DFT results

Within PET-MAD-S 1.6 (machine-learned potential), Mo1 Zr5 (space group Cmmm, No. 65) is found to have an arithmetic mean of the Voigt and Reuss shear moduli of 39.09 GPa, a Hill Young's modulus E_H of 102.8 GPa, a Voigt-Reuss-Hill Poisson ratio ν_VRH of 0.315, a polycrystalline longitudinal sound velocity of 4.570 km/s, a v_t (polycrystal) of 2.373 km/s and an elastic-constant Debye temperature T_D of 282.1 K.

RbSnH (space group Ama2) was studied in PET-OMAD-S (machine-learned potential), where its arithmetic mean of the Voigt and Reuss shear moduli equals 7.93 GPa, its Hill Young's modulus E_H equals 19.85 GPa, its Voigt-Reuss-Hill Poisson ratio ν_VRH equals 0.252, its polycrystalline longitudinal sound velocity equals 2.483 km/s, its v_t (polycrystal) equals 1.431 km/s and its elastic-constant Debye temperature T_D equals 153.4 K.